Computed values

With DFT (r2SCAN), we obtain for Sr2GdO4 (space group Pbam) a one-dimensional r.m.s. amplitude of vibration of strontium atoms at 298 K of 0.081 angstrom, a one-dimensional r.m.s. amplitude of vibration of gadolinium atoms at 298 K of 0.070 angstrom and a one-dimensional r.m.s. amplitude of vibration of oxygen atoms at 298 K of 0.091 angstrom.
With r2SCAN+U, we obtain for Mn₂Ba₃O₆ (space group I4/mmm, #139) a one-dimensional r.m.s. amplitude of vibration of barium atoms at 298 K of 0.078 angstrom, a one-dimensional r.m.s. amplitude of vibration of manganese atoms at 298 K of 0.067 angstrom and a one-dimensional r.m.s. amplitude of vibration of oxygen atoms at 298 K of 0.090 angstrom.
Calculations on ZnMnGa4S8 (space group C2) with DFT (r2SCAN) yield a one-dimensional r.m.s. amplitude of vibration of zinc atoms at 298 K of 0.108 angstrom, a one-dimensional r.m.s. amplitude of vibration of manganese atoms at 298 K of 0.111 angstrom, a one-dimensional r.m.s. amplitude of vibration of gallium atoms at 298 K of 0.098 angstrom and a one-dimensional r.m.s. amplitude of vibration of sulfur atoms at 298 K of 0.100 angstrom.
Calculations on Ba3CaS4 (space group Cmmm) with r2SCAN+rVV10 yield a one-dimensional r.m.s. amplitude of vibration of barium atoms at 298 K of 0.096 angstrom, a one-dimensional r.m.s. amplitude of vibration of calcium atoms at 298 K of 0.110 angstrom and a one-dimensional r.m.s. amplitude of vibration of sulfur atoms at 298 K of 0.105 angstrom.
With r2SCAN+rVV10, we obtain for In₂BiLaTe₄ (space group P2/m, #10) a one-dimensional r.m.s. amplitude of vibration of lanthanum atoms at 298 K of 0.116 angstrom, a one-dimensional r.m.s. amplitude of vibration of bismuth atoms at 298 K of 0.152 angstrom, a one-dimensional r.m.s. amplitude of vibration of indium atoms at 298 K of 0.161 angstrom and a one-dimensional r.m.s. amplitude of vibration of tellurium atoms at 298 K of 0.123 angstrom.
Calculations on LaNi2In (space group Pmma) with DFT (r2SCAN) yield a one-dimensional r.m.s. amplitude of vibration of lanthanum atoms at 298 K of 0.099 angstrom, a one-dimensional r.m.s. amplitude of vibration of nickel atoms at 298 K of 0.102 angstrom and a one-dimensional r.m.s. amplitude of vibration of indium atoms at 298 K of 0.097 angstrom.
Calculations on GaAgRb₂F₆ (space group Fm3̄m, #225) with DFT (r2SCAN) yield a one-dimensional r.m.s. amplitude of vibration of rubidium atoms at 298 K of 0.139 angstrom, a one-dimensional r.m.s. amplitude of vibration of silver atoms at 298 K of 0.109 angstrom, a one-dimensional r.m.s. amplitude of vibration of gallium atoms at 298 K of 0.096 angstrom and a one-dimensional r.m.s. amplitude of vibration of fluorine atoms at 298 K of 0.176 angstrom.
Calculations on Tc₂Sm₂O₇ (space group Fd3̄m, #227) with DFT (r2SCAN) yield a one-dimensional r.m.s. amplitude of vibration of samarium atoms at 298 K of 0.077 angstrom, a one-dimensional r.m.s. amplitude of vibration of technetium atoms at 298 K of 0.053 angstrom and a one-dimensional r.m.s. amplitude of vibration of oxygen atoms at 298 K of 0.075 angstrom.
With DFT (r2SCAN), we obtain for Sr-hardystonite (ZnSr₂Si₂O₇) a one-dimensional r.m.s. amplitude of vibration of strontium atoms at 298 K of 0.088 angstrom, a one-dimensional r.m.s. amplitude of vibration of zinc atoms at 298 K of 0.081 angstrom, a one-dimensional r.m.s. amplitude of vibration of silicon atoms at 298 K of 0.071 angstrom and a one-dimensional r.m.s. amplitude of vibration of oxygen atoms at 298 K of 0.094 angstrom.
With DFT (r2SCAN), we obtain for GaCuTeS (space group Cc, #9) a one-dimensional r.m.s. amplitude of vibration of copper atoms at 298 K of 0.121 angstrom, a one-dimensional r.m.s. amplitude of vibration of gallium atoms at 298 K of 0.098 angstrom, a one-dimensional r.m.s. amplitude of vibration of tellurium atoms at 298 K of 0.093 angstrom and a one-dimensional r.m.s. amplitude of vibration of sulfur atoms at 298 K of 0.093 angstrom.
Calculations on RuPtCoO₆ (space group P3̄1c, #163) with r2SCAN+U yield a one-dimensional r.m.s. amplitude of vibration of cobalt atoms at 298 K of 0.071 angstrom, a one-dimensional r.m.s. amplitude of vibration of platinum atoms at 298 K of 0.058 angstrom, a one-dimensional r.m.s. amplitude of vibration of ruthenium atoms at 298 K of 0.062 angstrom and a one-dimensional r.m.s. amplitude of vibration of oxygen atoms at 298 K of 0.077 angstrom.
Calculations on RhCoSr₃O₆ (space group C2/c, #15) with r2SCAN+U yield a one-dimensional r.m.s. amplitude of vibration of strontium atoms at 298 K of 0.076 angstrom, a one-dimensional r.m.s. amplitude of vibration of cobalt atoms at 298 K of 0.095 angstrom, a one-dimensional r.m.s. amplitude of vibration of rhodium atoms at 298 K of 0.059 angstrom and a one-dimensional r.m.s. amplitude of vibration of oxygen atoms at 298 K of 0.088 angstrom.
With DFT (r2SCAN), we obtain for SmMgIn (space group P-62m) a one-dimensional r.m.s. amplitude of vibration of samarium atoms at 298 K of 0.092 angstrom, a one-dimensional r.m.s. amplitude of vibration of magnesium atoms at 298 K of 0.104 angstrom and a one-dimensional r.m.s. amplitude of vibration of indium atoms at 298 K of 0.092 angstrom.
Calculations on SnInFe₂O₆ (space group P1, #1) with r2SCAN+U yield a one-dimensional r.m.s. amplitude of vibration of iron atoms at 298 K of 0.070 angstrom, a one-dimensional r.m.s. amplitude of vibration of indium atoms at 298 K of 0.066 angstrom, a one-dimensional r.m.s. amplitude of vibration of tin atoms at 298 K of 0.060 angstrom and a one-dimensional r.m.s. amplitude of vibration of oxygen atoms at 298 K of 0.075 angstrom.
With r2SCAN+rVV10, we obtain for PdSiSe₃ (space group C2/m, #12) a one-dimensional r.m.s. amplitude of vibration of palladium atoms at 298 K of 0.112 angstrom, a one-dimensional r.m.s. amplitude of vibration of silicon atoms at 298 K of 0.115 angstrom and a one-dimensional r.m.s. amplitude of vibration of selenium atoms at 298 K of 0.119 angstrom.
With r2SCAN+rVV10, we obtain for InSbTe₃ (space group R3m, #160) a one-dimensional r.m.s. amplitude of vibration of indium atoms at 298 K of 0.142 angstrom, a one-dimensional r.m.s. amplitude of vibration of antimony atoms at 298 K of 0.121 angstrom and a one-dimensional r.m.s. amplitude of vibration of tellurium atoms at 298 K of 0.119 angstrom.